We ran rev-vdW-DF2 on the point defect Se_{Te}^{0} in Pd2TeSe3 (Pc) (24-atom cell) and found that its DOS near EF (about ±0.4 eV) is 0.586 states/eV per atom.
We ran rev-vdW-DF2 on the point defect V_{Ti}^{0} in WTiSe2Te2 (P3m1) (24-atom cell) (remark: doubtful: the average over energy may be far from the value at the Fermi level itself, and can even change the other way) and found that its DOS near EF (about ±0.4 eV) is 0.334 states/eV per atom.
We ran DFT (PBEsol) on a neutral Te vacancy (site 1 of 2) in Te2Se7 (P1) (36-atom cell, Te-rich) and found that its formation enthalpy is 1.18 eV.
When Pb3Sn2SeTe4 (I4mm) is calculated with DFT (PBEsol), the a-axis lattice constant is 4.469 Å, the lattice parameter c is 31.57 Å, the crystal density is 7.629 g/cm^3, the mean nearest-neighbour distance is 3.107 Å and the shortest interatomic distance d_min is 2.982 Å.
We ran DFT (PBE) on Mg3Cd3S3Te2Se (P31m) and found that its crystal density is 4.063 g/cm^3, its mean nearest-neighbour distance is 2.559 Å, its a-axis lattice constant is 7.514 Å, its lattice parameter c is 7.024 Å, its mean nearest-neighbour (NN) distance of tellurium for a coordination number of 4 is 2.785 Å and its mean nearest-neighbour (NN) distance of selenium for a coordination number of 4 is 2.597 Å.
We ran SCAN on the Li2AgSb (1 0 0) surface (Cmcm) (8.1 Å film) and found that its EA is 2.95 eV.
We ran DFT (PBE) on SiCO4 (Cc) and found that its mean atomic volume is 12.5 Å^3/atom.
When the Zn5S4Se (11-20) surface (R3m) (7.8 Å film) is calculated with PW91, the EA is 3.54 eV.
When Na substituting for Ca in CaPd5 (P6/mmm) (under +1.6% of biaxial strain in the (0001) plane, 1 in 6) is calculated with DFT (PBEsol), the energy of substitution is 2.39 eV.
We ran rev-vdW-DF2 on a sheet of orthorhombic SiP (Cmc21) (1 layer) and found that its electron band mass is 0.26 m₀.
When the point defect Pb_{Mg} in MgSc2Ga2 (P4/mbm) (1 in 6) is calculated with DFT (PBEsol), the energy of substitution is -0.15 eV.
We ran DFT-LDA on Ge3C (P3m1) and found that its DOS near EF (about ±0.2 eV) is 0.201 states/eV per atom and its average band velocity magnitude at EF is 4.759 10⁵ m/s.
When LiPS3 (C2/m) is calculated with DFT (PBE), the calculated bandgap is 1.74 eV.
When the point defect Al_{i}^{0} in MnZnAl4Te8 (P1) (28-atom cell) is calculated with DFT-LDA, the calculated largest spacing between adjacent energy levels near the Fermi level is 0.266 eV and the calculated E_gap (HOMO-LUMO) is 0.000 eV.
In the lab, bulk Li (phase not stated) shows a band gap of 0 eV (a metal, no gap). When the face-centered cubic lithium (0 0 1) surface (10.8 Å film) is calculated with revPBE, the calculated bandgap is 0.00 eV.
We ran DFT (PBE) on TaTiCo6Al4 (Pmm2) and found that its mean atomic volume is 12.5 Å^3/atom.